First-principles data

1. CuRuY (C2/m), calcium atom occupying an yttrium lattice site (Ca_Y), 1 in 12: DFT (r2SCAN) a-axis length 9.302 Å, cell length b 5.126 Å, c lattice constant 5.110 Å, mean distance between the dopant and its 16 nearest neighbours 3.118 Å, ΔV/V (per-atom volumes) 0.032 %